Relaxed structures from a DFT study of these cases:
- an N vacancy with added 2 H near the interface of Al2O3 on Al0.25Ga0.75N(0001)
- an N vacancy near the interface of Al2O3 on Al0.25Ga0.75N(0001)

They can include metastable forms and reference structures, such as a clean host or a free molecule. Learned potentials proposed many of the starting structures, and made any amorphous part.

A periodic cell (Al71Ga56H6N74O79, net moment 1 μB), relaxed in HSE06:
286
Lattice="11.4785 0 0 -0.4415 11.47 0 -0.3357 -0.4538 23.5157" pbc="T T T"
N 3.487 0.883 0.014
N 5.573 3.176 0.04
N 2.526 3.997 0.119
N 10.944 4.795 0.113
N 7.837 5.493 0.071
N 0.797 10.088 0.06
N 0.352 1.681 0.196
N 8.718 2.397 0.153
N 4.71 6.288 0.199
N 6.917 8.59 0.187
N 6.532 0.161 0.316
N 1.733 7.079 0.275
N 10.035 7.843 0.328
N 3.944 9.327 0.251
N 9.108 10.918 0.327
Al 5.171 1.455 0.723
Ga 2.179 2.177 0.718
Ga 10.471 3.006 0.745
Ga 7.344 3.716 0.686
Ga 4.318 4.463 0.76
Ga 1.217 5.253 0.798
Ga 9.567 5.998 0.807
Ga 6.534 6.762 0.779
Al 3.484 7.568 0.84
Ga 0.352 8.347 0.845
Ga 2.562 10.62 0.753
Ga 10.95 11.338 0.798
Al 8.279 0.717 0.879
Ga 8.662 9.091 0.899
Al 5.663 9.833 0.856
N 5.17 1.387 2.667
N 2.15 2.164 2.693
N 10.51 2.967 2.697
N 7.393 3.721 2.685
N 4.315 4.484 2.719
N 6.52 6.792 2.735
N 3.397 7.549 2.726
N 5.662 9.884 2.74
N 2.549 10.66 2.713
N 10.943 11.365 2.738
N 8.24 0.678 2.757
N 1.235 5.298 2.75
N 9.607 6.007 2.762
N 0.39 8.298 2.785
N 8.722 9.084 2.815
Al 6.502 0.175 3.33
Al 3.44 0.924 3.322
Ga 0.358 1.692 3.336
Ga 8.731 2.472 3.348
Ga 5.635 3.187 3.312
Ga 2.548 3.974 3.329
Ga 4.751 6.274 3.348
Ga 3.871 9.354 3.328
Ga 10.947 4.742 3.373
Ga 7.828 5.495 3.355
Al 1.679 7.038 3.367
Ga 10.066 7.799 3.377
Ga 6.952 8.571 3.401
Ga 0.801 10.107 3.377
Ga 9.162 10.884 3.387
N 6.53 0.165 5.231
N 3.406 0.885 5.239
N 0.305 1.713 5.29
N 8.782 2.471 5.308
N 5.645 3.202 5.272
N 2.548 3.977 5.278
N 10.929 4.699 5.333
N 7.812 5.531 5.311
N 4.799 6.297 5.307
N 1.667 7.029 5.268
N 10.038 7.827 5.329
N 3.854 9.365 5.274
N 0.819 10.114 5.317
N 9.179 10.829 5.34
N 6.993 8.55 5.353
Ga -0.08 -0.087 5.95
Ga 8.295 0.672 5.915
Ga 5.184 1.414 5.877
Ga 2.087 2.195 5.901
Al 10.505 2.951 5.936
Ga 7.412 3.722 5.917
Ga 4.321 4.49 5.889
Ga 1.226 5.246 5.941
Ga 9.606 6.016 5.916
Al 6.533 6.794 5.906
Ga 3.435 7.566 5.904
Ga 0.35 8.32 5.929
Al 8.74 9.076 5.924
Ga 5.638 9.856 5.905
Al 2.553 10.599 5.869
N 2.574 10.542 7.747
N 5.169 1.413 7.838
N 10.504 2.902 7.846
N 4.277 4.467 7.836
N 6.539 6.793 7.795
N 8.763 9.089 7.821
N -0.031 -0.056 7.91
N 8.307 0.698 7.872
N 2.049 2.233 7.859
N 7.43 3.683 7.875
N 1.258 5.218 7.918
N 9.62 6.003 7.859
N 3.447 7.598 7.858
N 0.356 8.309 7.882
N 5.6 9.865 7.856
Ga 3.371 0.878 8.348
Ga 5.622 3.195 8.449
Ga 4.767 6.272 8.409
Ga 6.973 8.605 8.434
Al 3.87 9.356 8.446
Ga 6.53 0.178 8.497
Al 0.342 1.692 8.536
Al 8.76 2.444 8.452
Al 2.571 3.95 8.476
Ga 10.913 4.712 8.495
Ga 7.844 5.508 8.463
Ga 1.689 7.044 8.494
Ga 10.067 7.784 8.498
Ga 0.837 10.089 8.524
Ga 9.221 10.876 8.484
H 3.011 0.798 9.919
N 8.788 2.481 10.335
N 4.784 6.238 10.331
N 3.881 9.382 10.348
N 5.591 3.198 10.399
N 2.642 3.969 10.389
N 7.814 5.523 10.416
N 10.08 7.758 10.448
N 6.956 8.681 10.37
N 9.279 10.86 10.429
N 6.593 0.179 10.455
N 0.278 1.699 10.488
N 10.879 4.708 10.466
N 1.705 7.032 10.468
N 0.911 10.061 10.502
Ga 7.412 3.707 10.919
Ga 1.235 5.206 10.885
Ga 8.385 0.675 11.039
Al 10.457 2.954 11.047
Al 4.374 4.521 10.995
Ga 6.51 6.853 10.96
Ga 3.515 7.559 10.959
Ga 8.767 9.102 10.991
Al 5.621 9.904 10.985
Ga 0.357 8.259 11.138
Ga -0.011 -0.168 11.18
Ga 5.334 1.464 11.201
Ga 2.046 2.233 11.18
Ga 9.546 6.01 11.168
Al 2.608 10.505 11.195
H 4.225 0.311 11.329
H 8.427 0.739 12.582
O 1.131 5.055 12.714
O 6.607 7.347 12.722
O 5.324 9.899 12.724
O 7.336 3.373 12.76
O 4.741 4.777 12.751
O 3.875 7.47 12.77
O 9.074 8.967 12.819
O 4.774 2.085 12.931
O 10.396 3.023 12.874
O 9.01 6.12 13.005
O 0.236 7.91 13.046
O 2.549 10.69 12.979
O -0.244 10.752 12.995
O 1.839 2.553 13.107
Al 8.164 7.656 13.555
Al 5.703 3.447 13.671
Al 0.472 3.656 13.717
Al 5.323 8.283 13.692
Al 8.764 2.862 13.754
Al 3.981 6.034 13.811
Al 0.831 6.417 13.793
Al 4.163 10.723 13.845
Al 10.576 9.22 13.94
Al 3.317 2.232 14.021
Al 1.132 11.16 14.21
O 8.688 1.292 14.629
O -0.361 5.368 14.603
O 2.398 6.189 14.665
O 5.556 0.385 14.822
Al 9.327 5.714 14.796
O 6.971 8.563 14.752
O 4.149 3.616 14.875
O 5.108 6.777 14.91
O 4.256 9.295 14.875
O 3.112 0.722 14.987
O 9.592 7.602 14.993
O 0.44 0.8 15.098
O 6.691 2.93 15.111
O 9.028 3.965 15.061
O 0.73 9.654 15.138
O 9.473 10.204 15.113
Al 10.163 0.456 15.275
Al 7.045 1.093 15.441
O 0.8 3.379 15.447
O 7.52 5.855 15.534
Al 8.007 9.547 15.839
Al 6.509 7.243 16.007
Al 7.506 4.151 16.204
Al 4.515 0.76 16.352
Al -0.138 4.751 16.36
Al 2.341 6.356 16.437
O 7.281 11.018 16.412
Al 0.534 1.943 16.577
Al 4.356 3.886 16.62
Al 4.025 9.028 16.562
O 2.504 8.107 16.739
O 10.297 1.297 16.795
O 9.736 5.696 16.831
Al 0.976 9.114 16.783
O 0.725 6.154 16.888
Al 9.637 7.477 16.915
O 6.149 1.334 17.038
O 7.981 8.179 16.981
O 3.818 2.278 17.136
O 5.303 7.942 17.224
O 5.934 4.437 17.259
O 3.26 5.131 17.315
O 10.794 8.782 17.312
O 3.944 10.664 17.295
O -0.227 3.421 17.589
O 8.487 3.713 17.687
Al 7.163 0.288 17.933
O 1.503 1.341 18.015
Al 9.603 2.394 17.975
O 1.556 9.812 18.367
Al 9.074 5.253 18.579
O 8.478 1.109 18.662
Al 3.253 2.238 18.813
O 9.719 7.116 18.874
Al 5.059 7.586 18.948
Al 10.27 9.214 18.986
Al 1.512 -0.079 19.109
Al 5.883 4.554 19.081
O 5.894 10.705 19.085
O 2.096 3.596 19.229
O 8.674 10.022 19.224
Al 4.075 10.573 19.211
O -0.642 10.928 19.19
Al 2.916 5.226 19.256
O 4.639 5.927 19.326
O 3.733 8.736 19.26
Al 0.268 3.362 19.357
O 1.675 6.569 19.368
O 3.39 0.529 19.471
O 10.543 2.062 19.503
O 4.774 3.198 19.536
O 10.631 4.846 19.526
Al 1.937 8.372 19.528
Al 9.834 0.392 19.573
O 7.524 5.127 19.592
Al -0.19 6.58 19.703
Al 7.097 9.607 19.728
O 6.484 8.016 19.81
O 0.112 8.434 19.961
O 1.576 -0.345 21.021
O 6.703 2.002 21.223
O 0.537 3.526 21.229
O 3.032 5.041 21.181
O 3.975 10.53 21.187
O 9.274 0.524 21.297
O 2.042 8.591 21.345
O 3.396 2.2 21.431
Al 5.214 2.851 21.421
O 5.783 4.676 21.419
Al 3.175 0.374 21.547
O 8.922 3.765 21.483
Al 7.581 5.043 21.525
O 10.81 6.295 21.467
O 7.219 9.674 21.499
O 8.007 6.842 21.612
O 4.813 7.56 21.6
O 10.009 9.196 21.623
Al 0.467 9.518 21.628
Al 10.58 4.469 21.709
Al 8.319 2.037 21.774
Al 2.232 3.553 21.751
Al 4.46 5.813 21.846
Al 6.614 7.99 21.757
Al 3.662 8.924 21.901
Al 9.616 7.46 22.019
Al 8.732 10.39 22.024
H 0.011 1.208 22.692
H 6.227 -0.312 22.808
H 1.366 6.648 22.772

A periodic cell (Al71Ga56H6N74O79, charge -1), relaxed in HSE06:
286
Lattice="11.4785 0 0 -0.4415 11.47 0 -0.3357 -0.4538 23.5157" pbc="T T T"
N 3.493 0.887 0.012
N 5.577 3.182 0.04
N 2.529 4.001 0.115
N 10.953 4.797 0.113
N 7.845 5.5 0.068
N 0.8 10.092 0.062
N 0.36 1.683 0.198
N 8.729 2.401 0.151
N 4.711 6.295 0.201
N 6.923 8.595 0.182
N 3.948 9.333 0.249
N 6.54 0.166 0.313
N 1.738 7.085 0.283
N 10.043 7.846 0.328
N 9.117 10.922 0.323
Al 5.177 1.46 0.723
Ga 2.187 2.182 0.724
Ga 7.353 3.722 0.684
Ga 10.483 3.009 0.751
Ga 4.319 4.469 0.762
Ga 1.225 5.257 0.806
Ga 9.576 6.002 0.81
Ga 6.539 6.766 0.779
Al 3.49 7.578 0.849
Ga 2.568 10.626 0.758
Ga 10.959 11.342 0.807
Al 8.29 0.721 0.878
Ga 0.358 8.354 0.857
Ga 8.669 9.095 0.9
Al 5.667 9.837 0.856
N 5.185 1.395 2.662
N 2.166 2.171 2.693
N 10.532 2.972 2.702
N 7.413 3.73 2.675
N 4.322 4.495 2.717
N 6.532 6.799 2.731
N 3.408 7.564 2.734
N 5.67 9.888 2.737
N 2.562 10.67 2.713
N 10.964 11.372 2.747
N 8.259 0.683 2.75
N 1.252 5.305 2.757
N 9.625 6.016 2.762
N 0.406 8.311 2.796
N 8.736 9.09 2.813
Al 6.521 0.179 3.324
Al 3.456 0.933 3.33
Ga 8.75 2.478 3.345
Ga 5.651 3.202 3.304
Ga 2.561 3.975 3.349
Ga 0.382 1.698 3.36
Ga 10.964 4.749 3.383
Ga 7.844 5.506 3.355
Ga 4.762 6.285 3.354
Al 1.694 7.046 3.382
Ga 10.083 7.809 3.388
Ga 6.964 8.579 3.405
Ga 3.878 9.37 3.35
Ga 0.827 10.12 3.406
Ga 9.181 10.889 3.392
N 6.561 0.165 5.211
N 3.434 0.9 5.235
N 5.671 3.23 5.248
N 0.344 1.72 5.313
N 8.81 2.479 5.296
N 2.565 3.971 5.296
N 10.952 4.709 5.339
N 7.837 5.548 5.303
N 4.814 6.315 5.308
N 1.686 7.035 5.279
N 10.065 7.841 5.335
N 7.014 8.557 5.35
N 3.86 9.391 5.295
N 0.861 10.133 5.348
N 9.208 10.833 5.337
Ga 8.321 0.678 5.906
Ga 5.219 1.433 5.854
Al 10.533 2.957 5.942
Ga 7.439 3.735 5.906
Ga 4.339 4.501 5.893
Ga 9.629 6.029 5.924
Al 6.552 6.803 5.91
Ga 3.452 7.587 5.922
Al 8.76 9.085 5.932
Ga 5.655 9.865 5.909
Al 2.589 10.651 5.947
Ga -0.056 -0.081 5.973
Ga 2.136 2.18 5.969
Ga 1.251 5.249 5.96
Ga 0.378 8.337 5.951
N 8.352 0.703 7.85
N 5.27 1.455 7.754
N 10.535 2.907 7.845
N 7.478 3.708 7.85
N 4.289 4.484 7.831
N 6.558 6.797 7.794
N 8.781 9.095 7.825
N 5.615 9.861 7.848
N 2.624 10.637 7.84
N -0.012 -0.053 7.928
N 2.108 2.208 7.934
N 1.285 5.221 7.936
N 9.649 6.02 7.862
N 3.461 7.623 7.869
N 0.387 8.334 7.9
Al 8.781 2.449 8.44
Ga 5.667 3.221 8.421
Ga 4.78 6.286 8.414
Ga 6.986 8.609 8.44
Ga 6.565 0.186 8.453
Al 0.371 1.693 8.545
Al 2.597 3.941 8.499
Ga 10.933 4.717 8.499
Ga 7.871 5.519 8.467
Ga 1.71 7.056 8.511
Ga 10.092 7.802 8.509
Al 3.882 9.387 8.486
Ga 9.24 10.883 8.498
Ga 3.558 0.963 8.64
Ga 0.885 10.122 8.562
N 8.777 2.473 10.318
N 4.78 6.238 10.329
N 6.551 0.168 10.381
N 5.61 3.228 10.351
N 2.641 3.938 10.425
N 7.828 5.516 10.414
N 6.957 8.667 10.372
N 3.865 9.378 10.381
N 9.258 10.869 10.442
N 0.254 1.702 10.485
N 10.883 4.702 10.464
N 1.711 7.027 10.482
N 10.088 7.761 10.458
N 0.921 10.068 10.537
Ga 4.994 1.372 10.824
Ga 7.388 3.683 10.901
Ga 1.236 5.208 10.893
Ga 8.304 0.68 11.021
Al 10.43 2.95 11.037
Al 4.397 4.505 10.989
Ga 6.515 6.838 10.956
Ga 3.524 7.561 10.978
Ga 8.76 9.104 10.996
Al 5.614 9.913 10.972
Ga 0.366 8.268 11.147
Ga -0.024 -0.173 11.191
Ga 1.959 2.268 11.203
Ga 9.55 6.005 11.166
Al 2.613 10.527 11.32
H 2.512 0.803 11.535
H 4.438 0.037 11.746
H 8.374 0.734 12.563
O 7.308 3.352 12.739
O 4.757 4.794 12.734
O 1.087 5.078 12.716
O 6.625 7.28 12.73
O 5.42 9.806 12.722
O 4.574 2.155 12.784
O 3.882 7.44 12.79
O 9.07 8.955 12.826
O 10.353 3.03 12.865
O 9.031 6.103 13.013
O -0.258 10.755 13.011
O 1.753 2.599 13.086
O 0.225 7.919 13.061
O 2.515 10.505 13.127
Al 5.642 3.383 13.575
Al 8.174 7.631 13.551
Al 8.722 2.849 13.733
Al 0.413 3.683 13.719
Al 5.35 8.224 13.689
Al 4.218 10.656 13.75
Al 3.977 5.995 13.824
Al 0.812 6.427 13.803
Al 10.568 9.227 13.944
Al 3.241 2.268 13.986
Al 1.127 11.14 14.245
O 8.647 1.282 14.622
O -0.375 5.357 14.618
O 5.478 0.41 14.744
O 2.381 6.185 14.668
O 4.088 3.643 14.85
Al 9.311 5.693 14.807
O 6.981 8.514 14.752
O 5.101 6.737 14.932
O 4.329 9.28 14.869
O 3.01 0.807 15.011
O 9.585 7.581 15.009
O 0.399 0.787 15.098
O 6.626 2.917 15.066
O 8.99 3.943 15.051
O 9.446 10.195 15.119
O 0.682 9.646 15.172
Al 10.127 0.449 15.265
Al 6.984 1.079 15.388
O 0.772 3.372 15.447
O 7.519 5.84 15.56
Al 7.984 9.526 15.833
Al 6.499 7.221 16.014
Al 7.464 4.123 16.175
Al 4.442 0.768 16.295
Al -0.139 4.745 16.371
Al 2.335 6.359 16.433
O 7.218 10.991 16.372
Al 4.026 9.027 16.537
Al 0.511 1.927 16.562
Al 4.327 3.887 16.59
O 2.5 8.112 16.732
O 10.266 1.29 16.789
O 9.736 5.683 16.844
Al 0.961 9.103 16.799
O 0.722 6.152 16.899
Al 9.624 7.468 16.915
O 6.101 1.316 16.987
O 7.971 8.175 16.996
O 3.797 2.29 17.136
O 5.907 4.42 17.244
O 5.294 7.94 17.228
O 3.247 5.134 17.318
O 10.783 8.765 17.333
O 3.905 10.667 17.265
O -0.248 3.411 17.59
O 8.454 3.702 17.673
Al 7.12 0.279 17.887
O 1.469 1.339 18.02
Al 9.57 2.384 17.961
O 1.545 9.808 18.382
O 8.441 1.087 18.634
Al 9.06 5.238 18.57
Al 3.251 2.243 18.812
O 9.705 7.105 18.886
Al 5.047 7.586 18.947
Al 10.252 9.202 18.999
Al 1.491 -0.08 19.111
Al 5.872 4.547 19.06
O 5.865 10.702 19.059
O 2.086 3.592 19.233
O 8.656 10.017 19.226
Al 4.045 10.572 19.181
O -0.662 10.92 19.199
Al 0.25 3.341 19.35
Al 2.907 5.224 19.251
O 4.634 5.924 19.323
O 3.72 8.732 19.261
O 1.666 6.566 19.374
O 3.374 0.531 19.463
O 10.5 2.057 19.496
O 4.773 3.195 19.541
O 10.621 4.835 19.529
Al 1.926 8.368 19.536
Al 9.802 0.381 19.556
O 7.51 5.118 19.587
Al -0.201 6.57 19.702
Al 7.073 9.618 19.723
O 6.471 8.022 19.811
O 0.102 8.427 19.97
O 1.568 -0.342 21.024
O 6.703 2.007 21.227
O 0.528 3.506 21.226
O 3.027 5.041 21.181
O 3.964 10.532 21.178
O 9.258 0.521 21.287
O 3.394 2.2 21.43
Al 5.213 2.856 21.426
O 5.778 4.68 21.431
O 2.036 8.592 21.351
Al 3.171 0.374 21.546
O 8.918 3.768 21.484
Al 7.575 5.045 21.522
O 10.808 6.288 21.468
O 7.205 9.683 21.495
O 8.005 6.846 21.606
O 4.808 7.562 21.6
O 10.001 9.195 21.621
Al 0.461 9.519 21.632
Al 2.226 3.551 21.746
Al 10.579 4.464 21.707
Al 8.32 2.04 21.773
Al 4.454 5.815 21.848
Al 6.611 7.994 21.753
Al 3.659 8.928 21.899
Al 9.616 7.457 22.018
Al 8.725 10.391 22.021
H 0.02 1.208 22.695
H 6.236 -0.309 22.805
H 1.371 6.656 22.78

A periodic cell (Al71Ga56H6N74O79, charge -2, net moment 1 μB), relaxed in HSE06:
286
Lattice="11.4785 0 0 -0.4415 11.47 0 -0.3357 -0.4538 23.5157" pbc="T T T"
N 3.494 0.888 0.008
N 5.581 3.182 0.036
N 8.729 2.401 0.148
N 2.531 4.001 0.113
N 10.955 4.799 0.105
N 7.847 5.499 0.064
N 0.8 10.095 0.054
N 0.361 1.685 0.191
N 4.716 6.296 0.188
N 6.926 8.597 0.178
N 3.952 9.336 0.242
N 6.541 0.168 0.307
N 1.74 7.085 0.271
N 10.044 7.848 0.318
N 9.116 10.923 0.317
Al 5.178 1.46 0.722
Ga 2.187 2.181 0.722
Ga 10.484 3.01 0.748
Ga 7.354 3.722 0.685
Ga 4.323 4.471 0.758
Ga 1.226 5.258 0.801
Ga 9.579 6.003 0.805
Ga 6.541 6.768 0.775
Al 3.493 7.577 0.837
Ga 0.36 8.354 0.847
Ga 2.569 10.627 0.753
Ga 10.958 11.344 0.802
Al 8.289 0.721 0.877
Ga 8.672 9.095 0.896
Al 5.67 9.839 0.853
N 8.255 0.682 2.748
N 5.183 1.392 2.657
N 2.165 2.169 2.687
N 10.53 2.97 2.696
N 7.411 3.728 2.673
N 4.324 4.492 2.71
N 1.25 5.302 2.748
N 6.532 6.799 2.724
N 3.408 7.559 2.719
N 5.672 9.888 2.731
N 2.56 10.667 2.704
N 10.959 11.372 2.738
N 9.623 6.014 2.754
N 0.403 8.307 2.782
N 8.735 9.09 2.806
Al 6.516 0.178 3.33
Al 3.454 0.929 3.33
Ga 8.748 2.476 3.349
Ga 5.649 3.196 3.309
Ga 2.561 3.973 3.346
Ga 3.879 9.365 3.341
Ga 0.381 1.696 3.36
Ga 10.962 4.747 3.38
Ga 7.842 5.503 3.355
Ga 4.761 6.283 3.352
Al 1.693 7.045 3.373
Ga 10.081 7.807 3.385
Ga 6.963 8.579 3.405
Ga 0.82 10.116 3.396
Ga 9.178 10.889 3.394
N 6.551 0.164 5.216
N 3.427 0.889 5.228
N 5.667 3.217 5.25
N 0.342 1.717 5.306
N 8.807 2.474 5.296
N 2.565 3.968 5.286
N 10.947 4.704 5.329
N 7.831 5.542 5.299
N 4.813 6.311 5.298
N 1.682 7.032 5.263
N 10.056 7.836 5.327
N 7.009 8.557 5.346
N 3.861 9.38 5.276
N 0.846 10.124 5.328
N 9.2 10.832 5.335
Ga 8.31 0.674 5.919
Ga 5.202 1.423 5.881
Al 10.532 2.952 5.945
Ga 7.434 3.727 5.914
Ga 4.34 4.498 5.893
Ga 9.625 6.023 5.924
Al 6.549 6.801 5.91
Ga 3.447 7.582 5.92
Ga 0.372 8.329 5.948
Al 8.755 9.083 5.936
Ga 5.646 9.863 5.918
Al 2.577 10.63 5.927
Ga -0.06 -0.084 5.975
Ga 2.137 2.176 5.975
Ga 1.248 5.247 5.954
N 5.231 1.442 7.783
N 10.535 2.903 7.842
N 4.298 4.484 7.821
N 6.558 6.798 7.789
N 8.775 9.097 7.824
N 2.599 10.576 7.794
N -0.016 -0.054 7.922
N 8.335 0.701 7.858
N 2.11 2.215 7.924
N 7.473 3.697 7.853
N 1.277 5.222 7.915
N 9.642 6.011 7.857
N 3.455 7.608 7.859
N 0.37 8.314 7.886
N 5.602 9.857 7.852
Al 8.785 2.444 8.448
Ga 5.655 3.207 8.439
Ga 4.778 6.286 8.415
Ga 6.979 8.613 8.447
Ga 6.538 0.188 8.485
Al 2.6 3.954 8.493
Ga 10.935 4.713 8.501
Ga 7.864 5.514 8.468
Ga 1.703 7.05 8.515
Ga 10.081 7.794 8.51
Al 3.864 9.371 8.493
Ga 9.236 10.888 8.507
Al 0.389 1.692 8.554
Ga 0.872 10.101 8.56
Ga 3.501 0.892 8.681
N 8.809 2.473 10.325
N 4.794 6.262 10.323
N 6.517 0.19 10.405
N 5.635 3.254 10.364
N 2.658 4.032 10.392
N 7.831 5.522 10.411
N 6.955 8.683 10.376
N 3.852 9.351 10.388
N 9.262 10.887 10.447
N 0.331 1.72 10.478
N 10.888 4.705 10.465
N 1.697 7.032 10.481
N 10.063 7.752 10.455
N 0.872 10.01 10.518
Ga 4.898 1.439 10.906
Ga 7.415 3.686 10.895
Ga 1.242 5.214 10.895
Ga 8.289 0.685 11.021
Al 10.487 2.937 11.026
Al 4.415 4.537 10.971
Ga 6.518 6.85 10.954
Ga 3.512 7.546 11.009
Ga 8.761 9.12 10.994
Al 5.587 9.921 10.974
Ga 2.17 2.233 11.148
Ga 0.342 8.253 11.139
Ga 0.016 -0.15 11.172
Ga 9.547 6.001 11.162
Al 2.573 10.546 11.277
H 2.358 0.64 11.552
H 4.416 0.06 11.763
H 8.38 0.755 12.565
O 7.383 3.377 12.748
O 4.821 4.787 12.711
O 1.098 5.092 12.727
O 6.619 7.266 12.735
O 5.396 9.757 12.721
O 3.856 7.338 12.82
O 9.063 8.962 12.828
O 10.407 3.022 12.866
O 4.683 2.153 12.961
O 9.032 6.11 13.014
O -0.256 10.767 13.005
O 1.826 2.618 13.074
O 0.211 7.927 13.068
O 2.521 10.486 13.139
Al 8.163 7.637 13.548
Al 5.737 3.43 13.554
Al 8.792 2.851 13.721
Al 0.478 3.662 13.696
Al 5.304 8.162 13.685
Al 4.217 10.626 13.746
Al 0.814 6.441 13.808
Al 3.964 5.869 13.895
Al 10.572 9.248 13.921
Al 3.279 2.344 14.027
Al 1.144 11.159 14.217
O 8.653 1.302 14.635
O -0.373 5.392 14.644
O 2.35 6.202 14.714
O 5.499 0.341 14.777
Al 9.312 5.702 14.8
O 6.97 8.504 14.758
O 4.007 3.863 14.857
O 4.306 9.241 14.868
O 3.027 0.864 15.033
O 5.098 6.7 14.951
O 9.567 7.587 15.019
O 0.404 0.803 15.08
O 6.586 2.941 15.097
O 8.999 3.945 15.055
O 9.449 10.197 15.112
O 0.691 9.68 15.178
Al 10.135 0.449 15.262
Al 6.982 1.083 15.383
O 0.778 3.384 15.442
O 7.525 5.839 15.562
Al 7.985 9.52 15.823
Al 6.491 7.214 16.013
Al 7.472 4.131 16.182
Al 4.454 0.768 16.286
Al -0.147 4.748 16.367
O 7.243 10.994 16.376
Al 0.524 1.932 16.543
Al 2.305 6.367 16.469
Al 4.016 9.021 16.537
Al 4.336 3.954 16.595
O 10.284 1.277 16.793
O 2.48 8.119 16.765
Al 0.961 9.136 16.8
O 9.726 5.689 16.861
Al 9.617 7.475 16.912
O 6.111 1.314 16.992
O 0.712 6.119 16.984
O 7.968 8.184 17.009
O 3.827 2.334 17.108
O 5.288 7.938 17.233
O 5.918 4.458 17.265
O 10.788 8.767 17.333
O 3.905 10.667 17.265
O 3.255 5.174 17.363
O -0.251 3.406 17.583
O 8.458 3.698 17.679
Al 7.136 0.278 17.882
O 1.492 1.351 18.005
Al 9.583 2.383 17.954
O 1.552 9.828 18.387
O 8.451 1.09 18.635
Al 9.065 5.24 18.571
Al 3.255 2.255 18.778
O 9.71 7.12 18.899
Al 5.05 7.591 18.95
Al 10.256 9.201 18.997
Al 1.498 -0.063 19.109
Al 5.878 4.556 19.078
O 5.874 10.705 19.055
O 2.091 3.597 19.229
O 8.665 10.023 19.233
Al 4.051 10.582 19.171
O -0.653 10.926 19.194
Al 0.256 3.346 19.341
Al 2.911 5.232 19.262
O 3.727 8.742 19.269
O 4.643 5.934 19.363
O 1.681 6.578 19.402
O 3.385 0.549 19.454
O 10.514 2.057 19.495
O 4.775 3.201 19.542
O 10.626 4.836 19.531
Al 1.933 8.381 19.533
Al 9.811 0.384 19.554
O 7.521 5.122 19.595
Al -0.188 6.574 19.689
Al 7.079 9.618 19.715
O 6.478 8.023 19.81
O 0.111 8.437 19.968
O 1.572 -0.327 21.02
O 6.706 2.006 21.224
O 0.534 3.507 21.223
O 3.03 5.038 21.186
O 3.971 10.546 21.174
O 9.264 0.525 21.286
O 2.042 8.611 21.348
O 3.402 2.203 21.439
Al 5.215 2.855 21.423
O 5.787 4.677 21.427
Al 3.178 0.383 21.543
O 8.924 3.768 21.482
Al 7.583 5.047 21.525
O 10.816 6.293 21.461
O 7.207 9.688 21.49
O 8.008 6.849 21.605
O 4.814 7.571 21.6
O 10.004 9.199 21.615
Al 0.466 9.529 21.625
Al 2.23 3.549 21.746
Al 10.585 4.468 21.697
Al 8.323 2.041 21.772
Al 4.462 5.82 21.831
Al 6.615 7.999 21.751
Al 3.667 8.94 21.892
Al 9.622 7.46 22.008
Al 8.727 10.394 22.015
H 0.022 1.211 22.688
H 6.237 -0.305 22.799
H 1.371 6.652 22.768
